We ran LC-ωPBE-D3(BJ)/SMD//B3LYP-D4 on the aqueous cleavage of the Si-O bond of Si(CH3)2(OH)-OSiH3 (a cluster model of a low-k organosilicate) by HF (3 further explicit waters, etchant at 1 mol/L, associative path) (remark: this method missed its lab check; the change with temperature is unreliable) and found that its log10 of the Eyring rate per bond in s⁻¹ (80 °C, 1 mol/L of etchant) is -1.2.
When a surface Ru atom (bonded to 6 Al and 4 Ru, and to 2 C of the adsorbate; 0.2 Å above the adsorbate-free surface's top heavy atom) beside intact adsorbed tricarbonyl(2,3-dimethylbutadiene)ruthenium on RuAl(110) (clean surface) (at a coverage of 1.00/nm²) is calculated with RPBE ΔSCF on r2SCAN+rVV10 geometries (remark: its lab check passed, but had no case like this; its calibration, in a metal, may not carry over; at best metastable, as a reacted form is lower), the core-level Ru 3d5/2 binding energy (from the Fermi level, calibrated to one measured line) is 279.26 eV.
When the aqueous cleavage of the Si-O bond of Si(OSi(OH)3)(OH)2-OSi(OH)3 (a cluster model of SiO2) by acid hydrolysis with H3O⁺ (3 further explicit waters, etchant at 1 mol/L, associative path) is calculated with B3LYP-D4/C-PCM (remark: this method missed its lab check; probably too high, as the hydronium must stay beside the bond), the Gibbs energy rise at 25 °C (between the two points that set ωB97M-V's barrier) is 81.5 kJ/mol.
When an isolated pair of neutral Ta and Ir atoms (lowest electronic state found, relative to the separate atoms) is calculated with scalar-relativistic r2SCAN (remark: not checked against measurements), the interaction energy (0.45 Å apart) is 7420.0 eV, the interaction energy (0.5 Å apart) is 5216.9 eV, the interaction energy (0.6 Å apart) is 2631.1 eV, the interaction energy (0.7 Å apart) is 1425.7 eV, the interaction energy (0.8 Å apart) is 806.5 eV and the interaction energy (0.9 Å apart) is 467.7 eV.
When Td-niobium iridium tetratelluride [No. 31] (r2SCAN-relaxed structure, a < b < c) is calculated with LAK (remark: without dispersion, so weakly bound layers or chains may lie too far apart; its Fermi surface is small, so slight doping could change this greatly), the ballistic conductance per area (across the (001) plane) is 0.0230 ×10¹⁵ S/m², the ballistic conductance per area (across the (100) plane) is 0.0593 ×10¹⁵ S/m², the ballistic conductance per area (across the (010) plane) is 0.0144 ×10¹⁵ S/m², the ballistic conductance per area (across the (110) plane) is 0.0569 ×10¹⁵ S/m², the ballistic conductance per area (across the (101) plane) is 0.0582 ×10¹⁵ S/m² and the ballistic conductance per area (across the (011) plane) is 0.0196 ×10¹⁵ S/m².
We ran LAK on r2SCAN geometries on an In atom (bonded to 5 O at 2.06 to 2.20 Å) in a-In–Ga–Zn–O with cation ratio In:Ga:Zn = 4:2:3 (defect-free, melt-quenched sample 1) (remark: such values missed their lab check, which had only other elements; a learned potential made the glass) and found that its quadrupole coupling C_Q of ¹¹⁵In is -201 MHz.
When interstitial F at the Lomer edge dislocation in Si [Fd-3m] (Burgers vector 1/2⟨110⟩, line along ⟨110⟩, glide plane (001), core structure: 5/7 ring, one defect per 15.4 Å of line) is calculated with dielectric-dependent r2SCAN hybrid on r2SCAN geometries (remark: the same calculation in r2SCAN missed its lab check; the crystal between the cell's cores is strongly sheared), the binding energy to the dislocation (positive if they attract, charge +1) is 1.18 eV.
When gaseous ZrCl4(OMe2)⁻ (doublet, anion of: tetrachloro(dimethyl ether)zirconium) is calculated with ωB97X-D3(BJ), the largest Cl-Zr-O angle is 173 degrees.